Simulation summary

Within DFT-r2SCAN, tetragonal ordered CuIn0.5Ga0.5Te2 in I-4, tetragonal is found to have an average volume per atom of 31.1 Å³/atom.
Within PET-MAD-S 1.6 (machine-learned potential), monoclinic RbLiZnS2 in C2/c, monoclinic (biaxially strained by +3% in the (100) plane) is found to have an average volume per atom of 23.0 Å³/atom.